Calculated properties

With DFT-HSE06, we obtain for the (110) surface of Nb5V [C2/m] (9.2 Å film) a near-Fermi-level density of states (DOS, window half-width ≈ 0.2 eV) of 1.018 states/eV per atom.